compound, symmetry, system, functional, remark, surface energy [J/m²]
C14 HfFe2, -, "(10-10) facet, 8.4 Å thick film", r2SCAN, -, 2.52
Ge1 Hg1 Se1, P2_1/m, "(010) facet, 5.9 Å thick film", r2SCAN, -, 0.27
Ce2 H1 Li1 O3, Immm, "(100) facet, 3.4 Å thick film", BEEF-vdW, doubtful: it includes the strain energy of another functional's geometry, 0.82
La2 O3, R-3c, "(0001) facet, 5.1 Å thick film", HISS+SOC, doubtful: it includes the strain energy of another functional's geometry, 0.98